Computed values

As7Er2Ni12 [No. 174] by r²SCAN => elastic shear modulus 52.8 GPa, modulus of elasticity 143 GPa, Poisson's ratio 0.35, density 9.20 g/cm^3, modulus of hydrostatic compression 162 GPa, universal anisotropy 0.06